* Sn4TeS5Se2, sheet: DFT-PBEsol enthalpy of mixing from the two-dimensional end members Sn₂S₃Se and Sn₂Te₃Se of the same structure type 12.93 meV/atom